At the r2SCAN level, the (Al<sub>Si</sub> + F<sub>i</sub>) complex in 4H-silicon carbide (on the hexagonal site of Si, net spin 1 μB at charge -1 and 0 μB at charge -2) (remark: one charge is never the lowest (negative U); the pair isn't bound at some charges; the carrier changes its orbital on the way; such barriers missed their lab check, and real ones can be far lower) shows a ΔE<sub>b</sub> for electron capture, q = -1 (classical, from potential energy curves along the configuration coordinate) of 0.13 eV. At the G0W0@ωB97X-D3(BJ)//ωB97X-D3(BJ) level, gaseous Ni(OH)(dmamp) (name: (1-dimethylamino-2-methyl-2-propoxo)(hydroxo)nickel) (remark: not checked against measurements) shows a binding energy of the occupied level numbered 13 from the HOMO, degenerate sets counted once of 11.8 eV, a binding energy of the occupied level numbered 14 from the HOMO, degenerate sets counted once of 12.0 eV, a binding energy of the occupied level numbered 15 from the HOMO, degenerate sets counted once of 12.1 eV, a binding energy of the occupied level numbered 16 from the HOMO, degenerate sets counted once of 12.3 eV, a binding energy of the occupied level numbered 17 from the HOMO, degenerate sets counted once of 12.4 eV and a binding energy of the occupied level numbered 18 from the HOMO, degenerate sets counted once of 12.5 eV. At the BEEF-vdW on rev-vdW-DF2 geometries level, an ordered monolayer of the thiol C18H38S (R-SH → RS* + H*, R = octadecyl, H* on a surface anion) on bare rutile GeO2(110) (remark: this kind of calculation missed its lab check; sensitive to the slab's thickness; at one density or more, not every molecule is bonded to the surface; at one density or more, protons moved, so the layer isn't quite the equation's product) shows a surface density that minimises the energy per adsorbed molecule (2.8, 3.74 and 4.2 compared) of 2.80 molecules/nm². According to B3LYP-D4/C-PCM, the first transition state in the aqueous cleavage of the Si-H bond of SiH3-H by NH2O⁻ (3 further explicit waters, etchant at 1 mol/L, associative path; at this point: Si-O forms and H transfer) has a Si–H(leaving group) distance of 1.487 Å, a magnitude of the unstable-mode frequency of 431 cm^-1, an incipient Si–O bond length of 2.294 Å and an angle of the bond being formed to the leaving-group bond of 80 °. According to HSE06 (relaxed in HSE06), one Cl atom replacing one O atom in amorphous In-Ga-Zn oxide (In:Ga:Zn atomic ratio 1:1:2) (at an O site originally bonded to In at 2.04 Å, Zn at 2.07 Å, Zn at 2.10 Å, In at 2.17 Å) (remark: a learned potential made the glass; not checked against measurements; one site in one model; one of its charges may have a lower form; includes a lasting rearrangement of the glass) has a (+1/−1) level's depth below the conduction band minimum of -0.53 eV. According to PBEsol on HSE06 geometries, Ti on Hf's site next to a vacancy of Si in HfSiO4 (I41/amd) (charge -3, spin 1/2, about Cs symmetry, nucleus: Hf with 8 O at 2.05 to 2.27 Å, 2.05 Å from the atom with the most spin) has an integrated spin magnetization in the atom's Voronoi volume of -0.002 electrons. At the r2SCAN level, an O vacancy near the interface in ZrO<sub>2</sub>/SiO<sub>2</sub>/Si(001) (0.4 Å into the amorphous SiO2 from interface 3, the second interface of SiO2 with ZrO2, at a site bonded to 1 Si + 2 Zr, Fermi level at the VBM of Si, against O2 molecules) (remark: one site in one model; not checked against measurements) shows a formation energy of the +2 charge state of 6.43 eV and a formation energy of the 0 charge state of 5.66 eV. According to rev-vdW-DF2, the reaction CH<sub>3</sub>CH<sub>2</sub>OH* + Cl* → CH<sub>3</sub>CH<sub>2</sub>O* + HCl* on Ru(0001) precovered with 5.9 Cl per nm² (1.02 nm² cell) (remark: this method missed its lab check on clean surfaces' barriers) has an activation energy E<sub>a</sub> (reference: reactants adsorbed separately) of 1.77 eV, a reverse reaction barrier with respect to separately adsorbed products of 0.75 eV and a change in transition-state energy from the clean surface, with both energies relative to the gas of 0.44 eV. According to ωB97X-D3(BJ), the homogeneous gas reaction in which RuHCl<sub>3</sub> and BH<sub>3</sub> swap ligands to yield RuH<sub>2</sub>Cl<sub>2</sub> and BH<sub>2</sub>Cl has a bond distance d(B–H) (reactant 2, reacting bond) of 1.20 Å, a MBO of the reacting B–H bond in reactant 2 of 0.98 and a Hirshfeld atomic charge q(B) in the second reactant of 0.18 e. According to HSE06, a Ru<sub>Al</sub> center in wurtzite aluminum nitride (P6<sub>3</sub>mc) (charge 0, spin 1/2, about C1 symmetry, nucleus: Al with 4 N at 1.88 to 1.91 Å, 3.21 Å from the atom with the most spin) has a ²⁷Al quadrupolar coupling constant of 3.06 MHz, a η of 0.36, an integrated spin magnetization in the atom's Voronoi volume of 0.003 electrons, a s-orbital spin population in the atom's PAW sphere of 0.001 electrons, a l = 1 component of the spin population in the atom's PAW sphere of 0.001 electrons and a d contribution to the site's PAW-sphere spin magnetisation of 0.001 electrons. According to HSE06, the (Fe<sub>Ga</sub> + Zn<sub>Ga</sub>) complex in monoclinic gallium oxide (charge +1, spin 3/2, on the Ga site with 4 O at a mean 1.84 Å and the Ga site with 6 O at a mean 2.00 Å, about C1 symmetry, nucleus: O with 1 Fe at 1.72 Å, 1 Zn at 2.07 Å and 1 Ga at 2.10 Å, 1.72 Å from the atom with the most spin) (remark: the ground state is unsure) has a ¹⁷O principal hyperfine coupling constant (smallest in magnitude) of 14.8 MHz, a principal component of A(¹⁷O) with the second-largest magnitude of -15.2 MHz, a ¹⁷O principal hyperfine coupling constant (largest in magnitude) of -36.5 MHz and a core spin-polarisation contribution to A<sub>iso</sub>(¹⁷O) of 10.9 MHz. According to binary-encounter-Bethe (BEB) theory on G0W0 levels//ωB97X-D3(BJ), gaseous SnF4(PH3) (name: tetrafluoro(phosphine)tin) (remark: not checked against measurements) has a total electron-impact ionization cross section Q<sub>ion</sub>(200 eV) of 10.3 Å², a total electron-impact ionization cross section Q<sub>ion</sub>(500 eV) of 6.53 Å² and a total electron-impact ionization cross section Q<sub>ion</sub>(1000 eV) of 4.08 Å². At the level of a mean-field microkinetic model on rev-vdW-DF2 (worse than guessing on published processes), thermal ALD of ZrSi2 on Si-terminated ZrSi2(021) (axes c < a < b) from Zr(CH3)2Cp2, then SiHCl3, then H2 (doses: 10 Pa for 2 s then 100 Pa for 10 s then 100 Pa for 10 s, with 5 s purges) (remark: this model missed its lab check; the model has no sink for the precursor's carbon, so any that stays limits growth; some by-products' volatility is assumed; saturation is unsure, as dense layers rebuild the surface; etching, with solid C favoured; that may be false, as this functional puts deposition too far uphill) shows a net Si GPC at 400 °C of -2.3 atoms/nm² and a net Zr GPC at 400 °C of -1.2 atoms/nm². According to harmonic transition-state theory on optB88-vdW//rev-vdW-DF2, I transfer to the surface (AlI<sub>3</sub>* → AlI<sub>2</sub>* + I*) on the Al-terminated Al<sub>3</sub>Ti(110) slab with a preadsorbed Br layer of 8.6 atoms nm⁻² (1.4 nm² cell) (remark: the same calculation in rev-vdW-DF2 missed its lab check on clean surfaces' barriers; the surface itself rearranges; the layer rearranges into a lower form than its reference; an adsorbed state may be short-lived; it may split as it lands; the layer has a lower arrangement that the search missed; counts from the reactant's rearranged layer; the top may be too high, as its layer is in a higher form than the reactant's; may include a further rebuilding of the surface; may be too fast, as any rise to the separated fragments isn't counted) has a log10(k<sub>f</sub>/s⁻¹) at 200 °C of -5.4, a log10(k<sub>f</sub>/s⁻¹) at 300 °C of -2.4 and a log10(k<sub>f</sub>/s⁻¹) at 400 °C of -0.2. At the HSE06 level, the (Ga<sub>Zr</sub> + Sc<sub>Zr</sub>) complex in baddeleyite (zirconia) (charge -1, spin 1/2, about C1 symmetry, nucleus: Zr with 7 O at 2.05 to 2.28 Å, 2.28 Å from the atom with the most spin) (remark: this charge is never the stable one; the isotropic part is numerically unsure by about 3 MHz; the isotropic part lacks core polarization) shows a zirconium-91 principal hyperfine coupling (smallest in magnitude) of 9.05 MHz, a zirconium-91 principal hyperfine coupling (intermediate in magnitude) of 9.61 MHz and a ⁹¹Zr hyperfine interaction tensor eigenvalue of greatest magnitude of 11.1 MHz. At the RPBE on r2SCAN geometries level, hafnium impurity atoms dissolved in RuTi (Pm-3m) (rich limits set by the pure elements or spontaneous vacancies, ignoring other compounds) (remark: the same calculation in r2SCAN missed its lab check; may not be converged with the cell's size; this route is in doubt) shows an activation energy for Ru-vacancy-mediated diffusion at equilibrium under Ru-rich conditions, referenced to the most stable site of 9.82 eV and an equilibrium E<sub>a</sub> for Ru-vacancy-assisted diffusion from the ground-state site, Ti-rich of 5.38 eV. At the PBEsol level, diffusion of the pair of substitutional S and a vacancy on Al sites along the (112)[1-10] symmetric tilt grain boundary in θ-CuAl2 (remark: not checked against measurements; the defect's lowest form includes an antisite, and might come apart) shows a defect segregation energy with respect to bulk CuAl<sub>2</sub> (negative = bound) of -1.10 eV. According to harmonic transition-state theory on optB88-vdW//rev-vdW-DF2, the reaction H2* → 2 H* on Ni-terminated δ-Ni2Si(100) (axes b < a < c) precovered with 13.4 Si per nm² (1.05 nm² cell) (remark: the same calculation in rev-vdW-DF2 missed its lab check on clean surfaces' barriers; the surface itself rearranges) has a base-10 logarithm of the per-site reverse rate constant in s⁻¹ at 300 °C and unit coverages of -3.6. At the RPBE//r2SCAN+rVV10 level, the reaction Ag* + Cl* + H(Me2amd)(g) → Ag vacancy + Ag(Me2amd)(g) + HCl(g) (Me2amd = N,N'-dimethylacetamidinate) at a top Ag atom (originally bonded to 4 Cl) on (100)-oriented AgCl surface (1.81 nm² cell) (remark: r2SCAN+rVV10 missed its lab check on which materials etch; the whole slab distorted, so it may not be the real surface) shows an energy change of the overall reaction per etched atom of 2.13 eV. At the DD-PBE0 on HSE06 geometries level, the (Hf<sub>In</sub> + Mg<sub>In</sub>) complex in c-indium oxide (charge +1, spin 1/2, on the In site with 6 O at a mean 2.18 Å and the In site with 6 O at a mean 2.19 Å, about C1 symmetry, nucleus: In with 6 O at 2.12 to 2.29 Å, 2.29 Å from the atom with the most spin) (remark: the isotropic part lacks core polarization) shows a ¹¹⁵In isotropic hyperfine constant of -48.6 MHz and an anisotropic ¹¹⁵In hyperfine interaction constant b (A∥ = a + 2b) of -2.21 MHz. According to RPBE on r2SCAN geometries, the recoil ejection of AlH from the surface of surface obtained by adding 3.6 H atoms per nm² to bare Al(111) (kick along the outward normal to the group AlH as a whole, which has 6 Al-Al bonds to the surface and whose Al lies 1.61 Å below the highest atom, 0.83 nm² cell at 0 K) (remark: the same calculation in r2SCAN missed its lab check on differences between elements' cohesive energies) has a frozen-fragment dissociation energy for loss of neutral AlH of 2.60 eV. At the r2SCAN level, the (N<sub>P</sub> + S<sub>P</sub>) complex in zincblende gallium phosphide (F-43m) (charge +1, Cs symmetry, local vibrational mode: the highest of 3) shows a harmonic wavenumber shift Δν for ¹⁵N-for-¹⁴N substitution at the defect's nitrogen atom of -15.7 cm^-1. At the DD-PBE0 on HSE06 geometries level, the (Ga<sub>Ge</sub> + N<sub>Ge</sub>) complex in alpha-germanium (at the measured lattice, charge -1, spin 1/2, about C3v symmetry, nucleus: N with 3 Ge at 2.08 Å and 1 Ga at 2.14 Å, part of the defect, 2.08 Å from the atom with the most spin) (remark: the cell is far too small for this state; sensitive to the k-mesh) shows an isotropic part of the nitrogen-14 hyperfine tensor of 114 MHz, a dipolar hyperfine coupling T of ¹⁴N (A∥ = A<sub>iso</sub> + 2T) of 0.85 MHz, a ¹⁴N quadrupole coupling constant e²qQ/h of -1.17 MHz and an integrated spin magnetization in the atom's Voronoi volume of 0.058 electrons. At the DD-r2SCAN level, a W<sub>i</sub> center in m-hafnium oxide (net spin 0 μB at charge +4 and 1 μB at charge +3) (remark: the spin is unsure; an unsure charge correction) shows a (+4/+3) level relative to the valence band maximum of 2.74 eV and a (+4/+3) level's depth below the conduction band minimum of 3.84 eV.